Simulation summary

Task: estimate the PET-OMat-S (machine-learned potential) result for Ga2AgCuZr8 (P422).
Answer: volume 20.4 Å³ per atom